Calculated properties

When AcSnN in C2/m is calculated with r2SCAN+rVV10, the formation energy per atom is -0.8 eV per atom.

When UPt<sub>2</sub>GaSi in P4/nmm is calculated with DFT-r2SCAN, the formation energy per atom is -0.9 eV per atom.

When antifluorite Li<sub>2</sub>Se in Fm-3m is calculated with r2SCAN+rVV10, the formation energy per atom is -1.4 eV per atom. In experiments on it, the formation enthalpy is -425.9 kJ/mol, or -1.471 eV/atom (298.15 K, bomb calorimetry).

We ran DFT-r2SCAN on Cu2Mg3Ni2O8 in C2/m and found that its formation energy per atom is -1.7 eV per atom.

We ran DFT-r2SCAN on TlPaF<sub>6</sub> in P6<sub>3</sub>/mmc and found that its formation energy per atom is -3.5 eV per atom.

When MoTcRuZn in P4/nmm is calculated with DFT-r2SCAN, the formation energy per atom is 0.0 eV per atom.

When Sb<sub>2</sub>PoTe<sub>2</sub> in R-3m is calculated with r2SCAN+D4, the formation energy per atom is -0.1 eV per atom.

We ran DFT-PBE on LiBaInP2 in P3m1 and found that its formation energy per atom is -0.8 eV per atom.

We ran DFT-r2SCAN on Rh<sub>3</sub>CdInPb in P3m1 and found that its formation energy per atom is -0.2 eV per atom.

We ran DFT-r2SCAN on CdCN2 in R-3m and found that its formation energy per atom is 0.0 eV per atom.

We ran DFT-r2SCAN on Co<sub>3</sub>Ni<sub>2</sub>Be<sub>5</sub> in P4/mmm and found that its formation energy per atom is -0.3 eV per atom.

We ran DFT-r2SCAN on Ca<sub>6</sub>NiHg<sub>3</sub> in Immm and found that its formation energy per atom is -0.4 eV per atom.

When NbCoBe4 in P6/mmm is calculated with DFT-r2SCAN, the formation energy per atom is -0.1 eV per atom.

We ran DFT-r2SCAN on Cu<sub>4</sub>SiO<sub>4</sub> in I-4m2 and found that its formation energy per atom is -1.2 eV per atom.

When Ba9P4Br6 in C2/m is calculated with DFT-r2SCAN, the formation energy per atom is -1.9 eV per atom.

When Ta<sub>3</sub>B<sub>2</sub>C<sub>2</sub> in Immm is calculated with DFT-PBE, the formation energy per atom is -0.1 eV per atom.